Calculated properties

PBEsol+SOC gives C₁₆H₂₈CuN₂O₂ (C2/c, no. 15) a magnetic moment of 0.0 μB/atom. DFT-r2SCAN predicts that AlF₂H₄Lu (I4/mmm, no. 139) has an enthalpy of formation of -1.5 eV/atom.